Calculated properties

H in place of one Mo atom 1.4 Å below the Mo(100) surface, H sits at the side of the vacancy, whose formation is included; r2SCAN+rVV10 on rescaled rev-vdW-DF2 geometries (remark: the same calculation in rev-vdW-DF2 missed its lab check on pure metals; metastable, as a structure with a displaced host atom lies over 1 eV lower); substitution energy (H taken from gaseous ½ H2, Mo returned to solid Mo): 1.43 eV; segregation energy (from the like site 4.6 Å deep, negative if this site is favored): -1.69 eV
amorphous In-Ga oxide (In:Ga = 2:1), O atom (bonded to 4 In at 2.07 to 2.31 Å), defect-free, quenched sample 5; HSE06 on r2SCAN geometries (remark: such values missed their lab check; a learned potential made the glass); quadrupole coupling C_Q of ¹⁷O: 2.64 MHz
reactant-complex minimum on the gas-phase potential energy surface for the oxidative addition RuH₂(PF₃)₃ + CH₃CH₂I → RuH₂(C₂H₅)I(PF₃)₃, spin singlet; ωB97M-V//ωB97X-D3(BJ) (remark: not checked against measurements); enthalpy at 298 K relative to the separated reactants: -114.2 kJ/mol
BPSG (Si₂₈B₆P₄O₇₅ model, Si:B:P = 14:3:2), reaction B-O + CH3OH → B-OCH3 + H-O of one molecule with one B-O bond, minimum encountered when sampling such bonds; r2SCAN on r2SCAN+rVV10 geometries (remark: the same calculation in r2SCAN+rVV10 missed its lab check on reaction energies; the glass is a bond-switching model); reaction energy (from the free gas and the empty glass, negative if favourable): -0.55 eV
HZO (space group Pc), La-Ga pair (LaZr–GaHf), polar orthorhombic phase, Hf and Zr in alternate (001) planes, charge -1, spin 1/2, about C1 symmetry, nucleus: O with 1 Ga at 1.93 Å, 1 Zr at 2.10 Å, 1 O at 2.13 Å and 1 La at 2.43 Å, 2.13 Å from the atom with the most spin; HSE06 hybrid DFT (remark: this charge is never the stable one); isotropic ¹⁷O hyperfine coupling a: -59.4 MHz; axial ¹⁷O hyperfine coupling b (A∥ = a + 2b): -72.1 MHz; net spin on the atom (in its Voronoi cell): 0.444 electrons; net s spin on the atom (in its PAW sphere): 0.010 electrons; net p spin on the atom (in its PAW sphere): 0.382 electrons
missing O atom near the interface of a HfO₂ film on GaAs(110), 0.8 Å into the amorphous HfO2 from interface 1, the upper (110) face of GaAs against HfO2, at a site bonded to 1 Ga + 2 Hf; r2SCAN meta-GGA (remark: one site in one model; the glass itself may hold the carrier; not converged with the cell's size; the same calculation in HSE06 missed its lab check); transition level above valence band of GaAs (0/-2): 0.83 eV
gaseous thd, name: the neutral radical of the 2,2,6,6-tetramethyl-3,5-heptanedionato ligand; G0W0@ωB97X-D3(BJ)//ωB97X-D3(BJ) (remark: not checked against measurements); binding energy of occupied level 1 (counted from the highest, with levels of like energy grouped): 9.6 eV; binding energy of occupied level 2 (counted from the highest, with levels of like energy grouped): 9.8 eV; binding energy of occupied level 3 (counted from the highest, with levels of like energy grouped): 10.0 eV; binding energy of occupied level 4 (counted from the highest, with levels of like energy grouped): 10.3 eV; binding energy of occupied level 5 (counted from the highest, with levels of like energy grouped): 11.8 eV; binding energy of occupied level 6 (counted from the highest, with levels of like energy grouped): 12.2 eV
amorphous SiO2 with 4.1 OH per nm², band of the Si-O stretch of OH bonded to Si (mixed with the bend of OH bonded to Si; motion of the slab's own bonds; the higher in wavenumber of 2 such; one mode per cell) at the reacting site after the step O-H* + O-SiMe2(NMe2)* → (O)2SiMe2* + HNMe2 (earlier: SiMe2(NMe2)2 binds at O-H and loses NMe2 as HNMe2), 1.5 nm² cell; DFT (PBEsol) (remark: one small patch, and a learned potential made the glass; the product may have lower forms); mean length of the stretching bonds: 1.609 Å
substrate-free single-layer h-BN, one impact of a neutral 25 eV Ne atom, normal impact, line of incidence missing the top B by 0.71 Å and the top N by 0.73 Å, substrate at 0 K, z measured downward from the highest host atom, z < 0 above; r2SCAN molecular dynamics (remark: one trajectory, not a mean); kinetic energy of the projectile (at 0.8 fs): 25.00 eV; kinetic energy of the projectile (at 5 fs): 24.69 eV; kinetic energy of the projectile (at 9.3 fs): 21.88 eV; kinetic energy of the projectile (at 14.7 fs): 7.95 eV; kinetic energy of the projectile (at 35.5 fs): 1.12 eV; kinetic energy of the projectile (at 52.9 fs): 1.43 eV
4H-silicon carbide, Cl-B pair (ClC–BC), 4H polytype, charge +1, spin 1/2, on the hexagonal site of C and the quasi-cubic site of C, about Cs symmetry, nucleus: C with 4 Si at 1.83 to 1.91 Å, 1.83 Å from the atom with the most spin, mean of 2 alike; PBEsol on HSE06 geometries; isotropic ¹³C hyperfine coupling a: 29.8 MHz; axial ¹³C hyperfine coupling b (A∥ = a + 2b): 1.90 MHz; net spin on the atom (in its Voronoi cell): 0.032 electrons
bare Al(111) surface, C atom (in C6H7; bonded to H and 2 C, and to Al of the surface; one of 4 alike) of reacted Pt(MeCp)Me3 (split into C3H9Pt (on Al) and C6H7 (on Al)), at a coverage of 0.91/nm²; RPBE ΔSCF on r2SCAN+rVV10 geometries (remark: its lab check passed, but had no case like this; other products may be lower); core-level C 1s binding energy (from the Fermi level, calibrated to one measured line): 284.86 eV
Al₇BN₈ (space group Cm), substitutional Se impurity at the N site (SeN), ordered alloy structure, 2a position with a local environment of 1 B and 3 Al, site–neighbour distances averaging 1.83 Å; HSE06 hybrid DFT (remark: this charge state isn't settled); distance from the Se atom to its nearest neighbour, B (charge +1): 2.08 Å; displacement of the Se atom from the lattice site (charge +1): 0.07 Å; distance from the Se atom to its nearest neighbour, B (charge -1): 2.06 Å; displacement of the Se atom from the lattice site (charge -1): 0.02 Å
the aqueous cleavage of the Ge-Si bond of GeH2(OH)-SiH3 (a cluster model of SiGe) by water (helped by H3PO4), 3 further explicit waters, etchant at 1 mol/L, an alternative to the lowest path found, direct path with no adduct; ωB97M-V/C-PCM//B3LYP-D4 (remark: this method missed its lab check; ωB97M-V's barriers for Ge and SiGe are far above those from measured etch rates); Gibbs energy barrier at 25 °C (largest rise from the reactants or any minimum reached first): 194.7 kJ/mol
Li-V codoped zincblende AlN with 8.33% and 8.33% of the cations replaced, respectively, unstressed, disorder represented by a single Al₄₀Li₄V₄N₄₈ quasirandom cell; r2SCAN+rVV10 (remark: an electronic state is unsure); volume per cation site: 21.07 Å³
amorphous oxide of Ga and Zn in the atomic ratio 2:1, O atom (neighbours Ga at 1.88 Å (which has 4 O), Ga at 1.88 Å (4 O), Ga at 2.03 Å (5 O); 3.34 Å from the defect) at an O vacancy (charge 0; the missing O was bonded to 2 Ga and 2 Zn; nearest metals Zn at 2.1 Å, Ga at 2.2 Å, Ga at 2.2 Å, Zn at 2.3 Å and Ga at 3.5 Å), smeared by 1 eV, energy axis anchored to the peak position measured for ZnO; r2SCAN with a full core hole (remark: not checked against measurements; a learned potential made the glass); peak cross-section of the O K-edge absorption (1st of 2 peaks): 1.27 Mb; peak cross-section of the O K-edge absorption (2nd of 2 peaks): 0.93 Mb
tantalum nitride (space group P-6m2), S interstitial (Sᵢ), S pushes one N aside and takes its lattice position, S₂ atmosphere at 1 bar, barring compound formation; r2SCAN+rVV10 on rescaled r2SCAN geometries (remark: not checked against measurements; the small cell strains the interstitial, raising its energy); log10 of the solubility in S atoms per host atom (100 °C): -87.3; log10 of the solubility in S atoms per host atom (400 °C): -50.6; log10 of the solubility in S atoms per host atom (800 °C): -33.6
wurtzite AlN (space group P63mc), Sc on Al's site next to Ti on Al's site, charge -1, spin 1, about Cs symmetry, nucleus: Al with 4 N at 1.86 to 1.90 Å, 2.92 Å from the atom with the most spin, mean of 2 alike; r2SCAN on HSE06 geometries (remark: the isotropic part lacks core polarization); isotropic ²⁷Al hyperfine coupling a: 6.25 MHz; axial ²⁷Al hyperfine coupling b (A∥ = a + 2b): 0.37 MHz
shorted metal-ferroelectric-metal structure of Pca2_1 HfO₂(001) with Nb-terminated NbN(111) as top and bottom electrodes, monodomain film of 8 cation layers, rocksalt NbN electrodes strained to the film lattice, sharp interfaces, P relative to cubic fluorite; spin-polarized r2SCAN+rVV10 on geometries relaxed without spin (remark: the same calculation in r2SCAN+rVV10 missed its lab check; includes any change in the interface's bonding); change in the electron barrier on polarization switching (pointing away from the electrode minus toward it): -0.86 eV
IGZO, primary knock-on oxygen atom, layered, Ga/Zn ordering, b < a < c, PKA with 2 Ga and 2 Zn nearest neighbours, 182 atoms at 0 K, fired in the [0.73 1 0.09] direction, 38° from the closest bond, track passing 0.5 Å from the O atom 3.2 Å ahead, one simulation of a 15.7 eV kick; RPBE on r2SCAN geometries (remark: not checked against measurements; may be off, as a trajectory didn't conserve energy well; may depend on the k-points and the cell's size); potential energy over the perfect crystal's (at the trajectory's highest frame): 11.63 eV
gaseous Fe(PF3)2, name: bis(trifluorophosphine)iron; G0W0@ωB97X-D3(BJ)//ωB97X-D3(BJ) (remark: not checked against measurements); binding energy of occupied level 13 (counted from the highest, with levels of like energy grouped): 17.9 eV; binding energy of occupied level 14 (counted from the highest, with levels of like energy grouped): 18.4 eV; binding energy of occupied level 15 (counted from the highest, with levels of like energy grouped): 18.9 eV; binding energy of occupied level 16 (counted from the highest, with levels of like energy grouped): 22.1 eV; binding energy of occupied level 17 (counted from the highest, with levels of like energy grouped): 37.7 eV; binding energy of occupied level 18 (counted from the highest, with levels of like energy grouped): 39.2 eV
amorphous oxide of In and Zn in the atomic ratio 2:1, In atom (bonded to 6 O; 3.53 Å from the defect) at interstitial H (charge -1; as a hydroxyl; nearest metals In at 2.4 Å, In at 2.7 Å, In at 2.7 Å, In at 2.8 Å and Zn at 2.8 Å); HSE06 on r2SCAN geometries (remark: such values missed their lab check, which had only other elements; a learned potential made the glass; the structure isn't a minimum in HSE06; it may ionize in a larger cell; metals trap two of the electrons, and in HSE06 such forms are almost never as stable as charge +1); quadrupole coupling C_Q of ¹¹⁵In: 317 MHz
gaseous RuCl3Br, name: bromotrichlororuthenium; binary-encounter-Bethe (BEB) theory on G0W0 levels//ωB97X-D3(BJ) (remark: not checked against measurements; a ground state's spin is unsure); peak total electron-impact ionization cross section: 19.6 Å²; electron energy at the peak of the ionization cross section: 70 eV
the reaction Si3H8* → SiH3SiHSiH3* + H* on Si/Ti-terminated Ti5Si3(0001); rev-vdW-DF2 (remark: not checked against measurements; the program warned about an electronic state); reaction energy (each species adsorbed separately): -1.69 eV
amorphous oxide of Ga and Zn in the atomic ratio 1:2, Zn atom (bonded to 5 O; 3.89 Å from the defect) at an O vacancy holding one H (charge +1; as H on metal; the missing O was bonded to 3 Ga; nearest metals Ga at 1.8 Å, Ga at 1.9 Å, Ga at 2.5 Å, Zn at 3.4 Å and Zn at 3.6 Å); LAK on r2SCAN geometries (remark: such values missed their lab check; a learned potential made the glass; includes a lasting rearrangement of the glass); quadrupole coupling C_Q of ⁶⁷Zn: 28.2 MHz